DFT results

[r2SCAN with semicore states] amorphous InGaZnO₄ with a low mass density of 5.53 g cm⁻³, O atom (bonded to 2 In and 1 Ga at 1.86 to 2.16 Å), quenched structure 1, no defects (remark: such values missed their lab check; a learned potential made the glass): ¹⁷O quadrupole coupling constant (C_Q) = 5.27 MHz